compound & case & theory & remark & result \\
\hline
a (111) superlattice of perovskite BaTiO3 and BaSnO3 & 3 and 1 cation planes in turn, stress-free, space group C2, pseudocubic axes a ≤ b ≤ c & r2SCAN+rVV10 & not checked against measurements; functionals disagree on whether it's polar; the cell is polar, so this may be a frozen ferroelectric's response & P$_{ionic}$ from formal oxidation states 10.5 μC cm⁻² \\
gaseous Co(CO)2(NO)(NCMe) & name: (acetonitrile)dicarbonyl(nitrosyl)cobalt & binary-encounter-Bethe (BEB) theory on G0W0 levels//ωB97X-D3(BJ) & not checked against measurements; spin-contaminated & total electron-impact ionization cross section Q$_{ion}$(8 eV) 0.119 Å²; total electron-impact ionization cross section Q$_{ion}$(10 eV) 0.789 Å²; total electron-impact ionization cross section Q$_{ion}$(12 eV) 1.50 Å²; total electron-impact ionization cross section Q$_{ion}$(15 eV) 2.62 Å²; total electron-impact ionization cross section Q$_{ion}$(20 eV) 6.13 Å²; total electron-impact ionization cross section Q$_{ion}$(30 eV) 12.2 Å² \\
single Co atom adsorbed at an A-type, square-microfaceted step of Pd(111) & - & GGA-PBEsol & the adatom is metastable, as it's lower once it enters or rearranges the surface & minimum Pd distance at the step's foot 2.40 Å; Bader atomic charge at the step foot 0.45 e; magnitude of the Hirshfeld-partitioned spin moment at the step foot 2.32 μ_B \\
gaseous RhCl2(OH) & name: dichloro(hydroxo)rhodium & binary-encounter-Bethe (BEB) theory on G0W0 levels//ωB97X-D3(BJ) & not checked against measurements; a ground state's spin is unsure & total electron-impact ionization cross section Q$_{ion}$(10 eV) 0.00188 Å²; total electron-impact ionization cross section Q$_{ion}$(12 eV) 0.513 Å²; total electron-impact ionization cross section Q$_{ion}$(15 eV) 2.26 Å²; total electron-impact ionization cross section Q$_{ion}$(20 eV) 5.56 Å²; total electron-impact ionization cross section Q$_{ion}$(30 eV) 9.96 Å²; total electron-impact ionization cross section Q$_{ion}$(50 eV) 13.6 Å² \\